DFT results

* SrCaPb2Se4 in Imma: DFT-HSE06 calculated E_gap 2.5 eV
* C10F8 in P2_1/c: HSE06+D3 calculated E_gap 4.1 eV
* TiMo7 in P4/mmm: DFT-r2SCAN calculated E_gap 0.0 eV
* Sc5GaAs6 in P4/mmm: DFT-r2SCAN calculated E_gap 0.0 eV
* LiCu2InTiSe4 in P-42m: DSH calculated E_gap 2.4 eV
* Mg2Sn4Se5Te in P3m1: DFT-HSE06 (remark: doubtful) calculated E_gap 0.2 eV
* AgRu in P4/mmm, on the lattice of AgCu: WC calculated E_gap 0.0 eV
* Na2Mg2AsP in P-4m2, on the lattice of Na2Cd2AsP: HSEsol calculated E_gap 1.8 eV
* MgSbTe2Br in C2/m: evGW@r2SCAN calculated E_gap 2.2 eV
* BaSrCaPbSe4 in P-1, P2/m order: B1WC calculated E_gap 2.9 eV
* cubic perovskite barium metatitanate: DFT-r2SCAN calculated E_gap 2.2 eV; vs observed: band gap 3.41 eV (thermal gap from high-temperature equilibrium conductivity (above 600 C), conductivity minimum vs PO2)
* Sn2Te in P6_3/mmc: DFT-HSE06 calculated E_gap 0.0 eV
* Ga2Al2NP3 in Cm, -1% biaxial strain in the (100) plane: DD-RSH-CAM calculated E_gap 1.1 eV
* CH4N2Se in P2_12_12: DD-r2SCANH calculated E_gap 5.4 eV
* GeP4S7 in P-3m1: r2SCANh calculated E_gap 0.6 eV
* Rb2AgTlF6 in C2/m: M08-SO calculated E_gap 5.9 eV
* TiSiGe in P2/c, -3% biaxial strain in the (010) plane: DFT-PBEsol calculated E_gap 0.0 eV
* As in Pm-3m: HSEsol calculated E_gap 0.0 eV; vs observed: As (grey amorphous): band gap 1.2 eV (300 K)
* SrSb4O6Br2 in I4/mmm, +1.5% biaxial strain in the (001) plane, other dimensions held: rVV10 calculated E_gap 0.0 eV
* Ag2Ni2TeO6 in C2/m: PBEsol+SOC calculated E_gap 0.0 eV
* Pb3MgSe4 in R-3m: DFT-r2SCAN calculated E_gap 0.6 eV
* As4Se2S3 in C2/c, -2.4% uniaxial strain along [100]: HSE06+D3(BJ) calculated E_gap 1.3 eV
* PbZnTe2 in R3m, -1% biaxial strain in the (0001) plane: DD-r2SCANH calculated E_gap 1.4 eV
* K2Sb2TeSe3 in P1: DFT-HSE06 calculated E_gap 1.7 eV